Q: What does r2SCAN+rVV10 give for a free-standing (0001) film of 6 cation layers cut from wurtzite (P63mc) ZnO (2×2 cell, with 3 × (NH2⁻ added on the positive face and H⁺ added on the negative face) per 36 Å² cell) (remark: not checked against measurements; the relaxation didn't fully converge)?
A: The mean QTAIM charge of the cations in cation plane 1 from the surface at the positive end of the polarization is 1.26 e, the mean QTAIM charge of the cations in cation plane 2 from the surface at the positive end of the polarization is 1.26 e, the mean QTAIM charge of the cations in cation plane 3 from the surface at the positive end of the polarization is 1.26 e, the mean QTAIM charge of the cations in cation plane 4 from the surface at the positive end of the polarization is 1.26 e, the mean QTAIM charge of the cations in cation plane 5 from the surface at the positive end of the polarization is 1.25 e and the mean QTAIM charge of the cations in cation plane 6 from the surface at the positive end of the polarization is 1.23 e.